Crystal  Theory  Remark  Entropy change of the reaction at 298 K and 1 bar [J/(mol K)]  Zero-point energy difference (products minus reactants) [kJ/mol]
gas-phase oxygen transfer Rh(MeCp) + N2O → RhO(MeCp) + N2  ωB97X-D3(BJ)  -  -12.2  -2.8
gas-phase oxidative addition CuCp + SiH2Cl2 → CuH(SiHCl2)Cp  ωB97X-D3(BJ)  a species has a lower, rearranged form; a species is a high-lying triplet, not what would really form  -104.0  -10.9
gas-phase ligand-exchange reaction ScBr₃ + SiCl(CH₃)₃ → ScBr₂Cl + SiBr(CH₃)₃  ωB97X-D3(BJ)  -  10.9  -0.1
gas-phase ligand-exchange reaction TaH₂F₃ + SiH₄ → TaH₃F₂ + SiH₃F  ωB97X-D3(BJ)  -  14.9  1.0